compound & case & functional & remark & lower limit of log10 of the uptake rate on Mo(110) over that on SiO2 (150 °C) & lower limit of log10 of the uptake rate on Mo(110) over that on SiO2 (250 °C) & lower limit of log10 of the uptake rate on Mo(110) over that on SiO2 (350 °C) & upper limit of log10 of the uptake rate on Mo(110) over that on SiO2 (150 °C) & upper limit of log10 of the uptake rate on Mo(110) over that on SiO2 (250 °C) & upper limit of log10 of the uptake rate on Mo(110) over that on SiO2 (350 °C) \\
\hline
clean Mo(110) vs. amorphous SiO2 with 4.1 OH/nm² & initial uptake of tricarbonyl(cycloheptatriene)molybdenum after the inhibitor acetylacetone (enol) (100 Pa; a layer with a one-molecule gap in each cell wherever it stays), precursor partial pressure 10 Pa & transition-state theory on rev-vdW-DF2//r2SCAN+rVV10 (no better than guessing on published processes) & this method missed its lab check on sticking probabilities; first steps on ideal surfaces, not a film's selectivity; one patch of a glass that a learned potential made; the limits are for a further step that takes 1 s or no time; the slab has a lower form; this approach missed its lab check on selectivity; uptake on Mo(110) is rough; uptake on SiO2 may be too low & -5.4 & -7.4 & -8.6 & 7.6 & 9.3 & 9.7 \\